Rb2SrSnS4 (space group I-42m) (on the lattice of K2SrSnS4) was studied in HSE06 hybrid DFT, where its calculated direct band gap equals 3.482 eV.